Computed values

* TiGdO3 in Pnma: MACE-MPA-0 (machine-learned potential) volume per atom 11.9 Å3/atom
* Y2ZnGe in C2/m: PBEsol volume per atom 21.5 Å3/atom
* PdCu5Ag3 in Imm2: MACE-MPA-0 (machine-learned potential) volume per atom 14.5 Å3/atom
* Ga6CuPd5 in Cmmm: PET-OMat-S (machine-learned potential) volume per atom 15.0 Å3/atom
* BeCdSn4Zn2Te8 in P-1: PBEsol volume per atom 26.6 Å3/atom
* Ba2SrFeSn2O9 in P3m1: PBEsol volume per atom 13.1 Å3/atom
* AlPSiS in P3m1: rVV10 volume per atom 21.7 Å3/atom
* TaW2Mo8 in C2/m: r²SCAN volume per atom 15.9 Å3/atom